DFT results

crystal; system; functional; minimum bond length from adsorbed-species aluminum to surface cobalt [Å]; nearest-neighbor distance from adsorbate Al to surface Al [Å]; d(Al–I) in the adsorbate [Å]
AlI on Al/Co-terminated CoAl(110) with 6.6 preadsorbed O atoms/nm²; cell cross-section 0.91 nm^2; rev-vdW-DF2; 2.50; 2.69; 2.46